Computed values

Task: estimate the PBEsol result for the band of the O-H stretch of weakly hydrogen-bonded OH bonded to Si (the lower in wavenumber of 2 such; one mode per cell) at the reacting site before the step Hf-O-H* + AlMe3 → Hf-O-AlMe2* + CH4 (earlier: HfCl4 binds at O-H and loses Cl as HCl, then H2O replaces the grafted group's Cl with OH, releasing HCl (three times)) on α-cristobalite SiO2(101) with 4.9 single silanols per nm² (1.6 nm² cell) (remark: such values missed their lab check in r2SCAN+rVV10).
Answer: harmonic vibrational wavenumber ν̃ 3479 cm-1